Calculated properties

| Crystal | Space group | System | Method | Result | experiment |
|---|---|---|---|---|---|
| rock salt SrO | - | external pressure of 20 GPa | B3LYP | calculated band gap E_g 5.15 eV | SrO (Fm-3m) at ambient pressure: band gap 5.7 eV |
| Sc₆NiTe₂ | P-62m, hexagonal | - | DFT (LDA) | electronic DOS in a window of about ±0.2 eV centered on the Fermi energy 1.311 states/eV per atom | - |